DFT results

| Formula | Space group | Case | Functional | Remark | Result |
|---|---|---|---|---|---|
| BaTaO₃ | Cmmm | using the SrTaO₃ cell parameters | HSEsol | - | calculated band gap 0.00 eV |
| CdGeN₂ | I4̄2d | - | SevenNet-l3i5 (machine-learned potential) | - | lowest optical phonon at the zone centre (negative if imaginary) 112.5 cm⁻¹ |
| Si₂CGe | P6₃mc | under biaxial strain of -2.25% in the (0001) plane, other dimensions fixed | PET-OMAD-S (machine-learned potential) | - | energy relative to the unstrained cell 11.50 meV/atom; mean in-plane stress, positive in tension -5.666 GPa |
| HfZr₂S₆ | P3̄1m | - | rev-vdW-DF2 | - | highest zone-centre vibration of the computed cell 326.7 cm⁻¹ |
| CaAsN | P2₁/m | - | DFT (LDA) | doubtful: it includes the strain energy of another functional's geometry | formation energy -0.84 eV/atom |
| NaIrF₆ | R3̄m | - | hybrid DFT (HSE06) | - | calculated band gap 1.81 eV |
| RbRhSe₂ | R3m | - | GW (G0W0 from r²SCAN) | - | calculated band gap 1.50 eV |
| TiTaCu | P4/nmm | P = 6 GPa | EAM (force field) | without LO-TO splitting | highest zone-center phonon frequency 270 cm-1 |